{"formula": "loss of CO from W(CO)(NH3) to give W(NH3) in the gas phase", "xc": "ωB97M-V//ωB97X-D3(BJ)", "remark": "not checked against measurements", "ΔE_diss(0 K) [eV]": 1.44}
{"formula": "defective SrHfO3 in the perovskite structure with 1 O vacancy and 2 Hf-site Al per 8 f.u.", "case": "lowest arrangement found, stress-free, space group Amm2, pseudocubic axes a ≤ b ≤ c, single domain at 0 K and fixed strain", "xc": "DFT (LDA)", "remark": "the same calculation in r2SCAN+rVV10 missed its lab check", "⟨εs⟩": 26.2, "static k-value in the a direction": 24.9, "zero-frequency dielectric constant for E ∥ b": 24.9, "static permittivity parallel to the c axis": 28.7}